Formula & Space group & System & Theory & Remark & E_form [eV] \\
\hline
monoclinic In3N2As & Cm, monoclinic & V(In)^{×} center (site 4 of 6), relative to the pure elements, supercell of 36 atoms & r²SCAN+D4 & doubtful: it includes the strain energy of another functional's geometry & 5.19 \\
Hf3ZrRu4 & Pmmm & neutral Zr-on-Ru antisite (next to 4 Hf and 4 Zr), 32-atom cell, from the pure elements & GGA-PBEsol & - & 2.53 \\
tetragonal Pt12ScMg3 & P4/mmm, tetragonal & Mg(Pt)^{×} center (site 5 of 5), relative to the pure elements, supercell of 32 atoms & HSE & doubtful: it includes the strain energy of another functional's geometry & -1.24 \\
tetragonal CuAu6Pd & P4/mmm, tetragonal & Au(Cu)^{×} center, relative to the pure elements, supercell of 32 atoms & GGA-PBEsol & - & 0.14 \\
Zn12In & C2/m & neutral In-on-Zn antisite (site 3 of 3), 26-atom cell, In-rich & HSE & doubtful: it includes the strain energy of another functional's geometry & 0.54 \\
tetragonal AlPd9Zr2 & P4/mmm, tetragonal & Al(Zr)^{×} center, relative to the pure elements, supercell of 24 atoms & r²SCAN & - & 1.18 \\
monoclinic Cd5Pb3S6Te2 & Cm, monoclinic & V(Cd)^{×} center (site 4 of 5), relative to the pure elements, supercell of 32 atoms & HSE & - & 1.73 \\
tetragonal Rh5FeTi2B2 & P4/mbm, tetragonal & Fe(Ti)^{×} center, relative to the pure elements, supercell of 40 atoms & HSE & doubtful: it includes the strain energy of another functional's geometry & 1.10 \\
tetragonal AlAu4Ba2Ge3 & P-4m2, tetragonal & Ba(i)^{×} center, relative to the pure elements, supercell of 30 atoms & MS0 & doubtful: it includes the strain energy of another functional's geometry & 2.53 \\
In6GaSb7 & P1 & neutral In vacancy (site 4 of 6), 28-atom cell, from the pure elements & HSE & doubtful: it includes the strain energy of another functional's geometry & 3.20 \\
Mg2Rh4SnGe & P4/mmm & neutral C interstitial, 32-atom cell, from the pure elements & BEEF-vdW & doubtful: it includes the strain energy of another functional's geometry & 3.51 \\
Ta3W5C3N5 & Pm & neutral N vacancy (site 4 of 5), 32-atom cell, from the pure elements & HSE & doubtful: it includes the strain energy of another functional's geometry & 0.43 \\
tetragonal ordered CdS0.4Se0.6 & I-4m2, tetragonal & V(Cd)^{×} center (next to 4 S), relative to the pure elements, supercell of 30 atoms & r²SCAN & - & 4.53 \\
orthorhombic In2S3 & Fddd, orthorhombic & V(In)^{×} center (site 2 of 2), 40-atom cell, S-rich growth conditions & GGA-PBEsol & - & 3.30 \\
orthorhombic ordered Sn0.25Ge0.5Si0.25O2 & Cmmm, orthorhombic & V(O)^{×} center (next to 2 Ge and 1 Sn), relative to the pure elements, supercell of 24 atoms & GGA-PBEsol & - & 3.98 \\
orthorhombic Zr3Hf3CN5 & Pmm2, orthorhombic & V(Hf)^{×} center (site 2 of 3), relative to the pure elements, supercell of 24 atoms & SevenNet-0 (machine-learned potential) & - & 4.06 \\